Zr substituting for one Al atom at a depth of 4.7 Å in Al-terminated θ-CuAl2(001) | rev-vdW-DF2 | height of Zr relative to the top atomic plane of the clean surface: -4.68 Å | shift of Zr from its lattice site: 0.64 Å | minimum Zr–Cu interatomic distance: 2.83 Å | minimum Zr–Al interatomic distance: 2.84 Å | atoms-in-molecules (AIM) charge of zirconium: 1.04 e | maximum relaxation distance of any host atom: 0.77 Å